rhombohedral Sc$_{2}$GeTe (R$\bar{3}$m), neutral scandium vacancy, 28 atoms per supercell | r2SCAN+rVV10 | density of states within about 0.4 eV of the Fermi level: 0.327 states/eV per atom
trigonal ZrHfCS (P$\bar{3}$m1), neutral native carbon interstitial, 32 atoms per supercell | HISS | density of states within about 0.4 eV of the Fermi level: 0.192 states/eV per atom
tetragonal ZnRh$_{6}$Ir (P4/mmm) | DFT-PBEsol | density of states within about 0.4 eV of the Fermi level: 1.055 states/eV per atom
rhombohedral GaRu$_{4}$Zr$_{3}$ (R$\bar{3}$m), indium atom occupying a gallium lattice site, 1 in every 4 substituted | DFT-r2SCAN | density of states within about 0.4 eV of the Fermi level: 0.384 states/eV per atom
tetragonal Ga$_{4}$YLa$_{3}$ (P4/mmm), neutral lanthanum vacancy (14-fold site), 32 atoms per supercell | DFT-r2SCAN | density of states within about 0.4 eV of the Fermi level: 0.664 states/eV per atom
hP16-WB3 (P63/mmc), C substituting for B, 1 in 36 | DFT-r2SCAN | density of states within about 0.4 eV of the Fermi level: 0.116 states/eV per atom
tetragonal AuPd$_{14}$Nb (P4/mmm), neutral gold on the palladium site (site 2 of 5), 32 atoms per supercell | DFT-HSE06 | density of states within about 0.4 eV of the Fermi level: 0.655 states/eV per atom
hexagonal SnLaMg (P$\bar{6}$2m), zirconium atom occupying a lanthanum lattice site, 1 in every 9 substituted | HSE12s | density of states within about 0.4 eV of the Fermi level: 0.674 states/eV per atom
hexagonal Ir$_{6}$YGe$_{3}$Si (P$\bar{6}$m2), neutral native iridium interstitial, 33 atoms per supercell | LAK | density of states within about 0.4 eV of the Fermi level: 0.340 states/eV per atom
Ag6Au (Fmmm) | BEEF-vdW | density of states within about 0.4 eV of the Fermi level: 0.264 states/eV per atom
rhombohedral MoW$_{2}$Si$_{5}$C$_{8}$ (R3m), nitrogen atom occupying a carbon lattice site (site 7 of 8), dopant: N, 12.5% | DFT-HSE06 | density of states within about 0.4 eV of the Fermi level: 0.291 states/eV per atom
cubic Zr$_{3}$MgN (Pm$\bar{3}$m) | DFT-PBEsol | density of states within about 0.4 eV of the Fermi level: 0.546 states/eV per atom
ZrGa2Al (I-4m2), neutral Zr-on-Al antisite, 36-atom cell | DFT-r2SCAN | density of states within about 0.4 eV of the Fermi level: 0.318 states/eV per atom
Sr2Rh2Ga3 (C2/m), Ru substituting for Rh, 1 in 8 | DFT-HSE06 (remark: doubtful: the cells may differ in a second way, such as a distortion that only some of them made, so their differences needn't come from the stated change) | density of states within about 0.4 eV of the Fermi level: 0.322 states/eV per atom
trigonal In$_{3}$Ni$_{2}$ (P$\bar{3}$m1) | r2SCAN+SOC | density of states within about 0.4 eV of the Fermi level: 0.324 states/eV per atom
tetragonal RhLa$_{4}$ (I4$_{1}$/amd), strontium atom occupying a lanthanum lattice site, 1 in every 24 substituted | r2SCAN+SOC | density of states within about 0.4 eV of the Fermi level: 1.153 states/eV per atom